Computed values

| Compound | Symmetry | Case | Functional | Result |
|---|---|---|---|---|
| ordered HfS1.5Se0.5 | Pm | -2.25% biaxial strain in the (100) plane, other dimensions held | DFT-LDA | strain energy per atom 13.67 meV atom⁻¹; avg. in-plane stress (+ = tension) -4.284 GPa |
| Y2La2O4TeSe | Amm2 | -1% biaxial strain in the (001) plane | MACE-MPA-0+D3(BJ) (machine-learned potential) | strain energy per atom 2.425 meV atom⁻¹; avg. in-plane stress (+ = tension) -2.042 GPa |
| D022 Pd3Ta | I4/mmm | +3% biaxial strain in the (001) plane, other dimensions held | CHGNet 0.3.0 (machine-learned potential) | strain energy per atom 33.93 meV atom⁻¹; avg. in-plane stress (+ = tension) 10.91 GPa |
| AlGaS2Se | Cm | +1% biaxial strain in the (100) plane, other dimensions held | GGA-PBEsol | strain energy per atom 1.072 meV atom⁻¹; avg. in-plane stress (+ = tension) 0.873 GPa |
| TaTl2KO4 | Cm | -1.5% biaxial strain in the (001) plane, other dimensions held | r²SCAN | strain energy per atom 1.988 meV atom⁻¹; avg. in-plane stress (+ = tension) -1.038 GPa |
| CuSrAsF | P4/nmm | +3.38% shear strain between [100] and [001] | SevenNet-0 (machine-learned potential) | strain energy per atom 1.603 meV atom⁻¹; τ 0.814 GPa |
| BeHg3TeS3 | R3m | -2.4% uniaxial strain along [1-100], other dimensions held | MACE-MPA-0 (machine-learned potential) | strain energy per atom 3.109 meV atom⁻¹; axial stress under uniaxial loading (tensile positive) -1.636 GPa |
| MgGeP2O8 | C2/m | -2% uniaxial strain along [001] | GGA-PBEsol | strain energy per atom 1.511 meV atom⁻¹; axial stress under uniaxial loading (tensile positive) -2.335 GPa |